Calculated properties

Within MACE-MPA-0+D3(BJ) (machine-learned potential), a (010) slab of Ta2As3P (Cm) (6.7 Å film) is found to have a surface energy of 2.15 J/m².
Within PBE, a (11-20) slab of GeSiCSn (R3m) (7.5 Å film) is found to have a surface energy of 1.04 J/m².
A (110) slab of L10 FeNi (P4/mmm) (5.3 Å film) was studied in PET-OMat-S (machine-learned potential), where its surface energy equals 2.49 J/m².
A (100) slab of Ga2AlN3 (Imm2) (9.5 Å film) was studied in r2SCAN+D4+SOC (remark: doubtful: it includes the strain energy of another functional's geometry), where its surface energy equals 2.42 J/m².